First-principles data

formula, symmetry, system, functional, remark, result, expt.
ZnRh5Fe2, I4/mmm, -, r²SCAN, -, cell volume per atom 13.4 Å3/atom, -
Y6C2AsSe3, C2/m, -, r²SCAN, -, "absorption cross section per particle volume (C_abs/V) for a small sphere immersed in water, 400 to 700 nm 10 μm²/μm³; absorption cross section per particle volume (C_abs/V) for a small sphere immersed in water, 700 to 1350 nm 4.5 μm²/μm³", -
monoclinic double perovskite MnNiLu2O6, -, -, r2SCAN+U, -, Curie transition temperature 87 K; magnetic transition temperature from mean-field theory (MFT) 126 K; θ_CW 119 K; magnon bandwidth 56 meV; magnon stiffness constant D 51 meV Å²; exchange stiffness 0.97 pJ/m, Curie temperature = 45 K
Ca2PdCu3Ge4, P-4m2, -, r²SCAN, -, Ca 3d PDOS at E_F (states/eV/Ca atom) 0.34; Pd 4d PDOS at E_F (states/eV/Pd atom) 0.35; Cu 3d PDOS at E_F (states/eV/Cu atom) 0.14; Ge 4s PDOS at E_F (states/eV/Ge atom) 0.067; Ge 4p PDOS at E_F (states/eV/Ge atom) 0.49, -
CsSbH2Cl8, P-1, -, r2SCAN+rVV10, -, formation energy relative to the convex hull 10 meV/atom; atomisation energy per atom 2.69 eV per atom; density ρ 2.93 g/cc; formation energy with SOC -1.128 eV per atom, -
KIn3S5, C2/m, -, r2SCAN shifted to the HSE06 gap, -, 589 nm refractive index along an indicatrix axis inclined at 46° to a 2.58; refractive index n along [010] at λ = 589 nm 2.62; refractive index n for 589 nm light polarised at 13° to the c axis 2.64, -
YbNaSiO4, Pnma, -, r²SCAN, -, formation energy relative to the convex hull 0.0 meV/atom; atomisation energy per atom 5.78 eV per atom; density ρ 5.38 g/cc; formation energy with SOC -3.069 eV per atom, -
RuTaSi, Ima2, 99Ru Mössbauer spectroscopy, r²SCAN, -, average Mössbauer isomer shift (IS) referenced to ruthenium metal -0.22 mm/s, -
Ca4Au5Ga3, Cm, -, r²SCAN, "metallic, and in good metals electrons carry most of the heat", K/μ 2.65; longitudinal speed of sound 3.50 km s⁻¹; transverse elastic wave velocity v_t 1.75 km s⁻¹; average sound speed v_avg 1.97 km s⁻¹; Debye temperature θ_D 210 K; κ_min 0.50 W/m-K, -
Pt2PdGe4, C2/m, -, r²SCAN, -, width of the photon-energy range with hyperbolic dispersion 0.00 eV; average interband contribution to Im(ε) in the 800–2500 nm range 38, -
C14H12O2S2, P-1, -, r2SCAN+rVV10, -, density-of-states mass of conduction electrons 6.9 m0; effective DOS N_c (T = 300 K) 4.5e+20 cm⁻³; energy of the next conduction band above the lowest one 0.03 eV; hole effective mass m_h* 8.9 m0; density of states effective mass of holes 8.2 m0; effective density of states in the valence band at 300 K 5.9e+20 cm⁻³, -
RuPbAg2Br8, P2/m, -, r2SCAN+rVV10, -, E_form -0.54 eV per atom, -
wurtzstannite ZnCu2SiSe4, -, -, r2SCAN shifted to the HSE06 gap, -, calculated energy difference ΔE (absorption onset minus band gap) 0.22 eV; direct absorption edge (α = 10 μm⁻¹) 3.16 eV; optical absorption coefficient for vertical transitions at a wavelength of 589 nm 2.9 per μm; theoretical maximum power conversion efficiency of a 0.5 μm thick solar cell from direct absorption 23.8 %, -
NiSiF6, R-3, -, r2SCAN+U, -, local magnetic moment on Ni 1.78 μB, -
InPd5Sr12, Immm, -, r²SCAN, -, local magnetic moment on In 0.10 μB, -
Ba4PI2Br, P2/m, -, r2SCAN+rVV10, -, "absorption cross section per particle volume (C_abs/V) for a small sphere immersed in water, 400 to 700 nm 10 μm²/μm³; absorption cross section per particle volume (C_abs/V) for a small sphere immersed in water, 700 to 1350 nm 33 μm²/μm³", -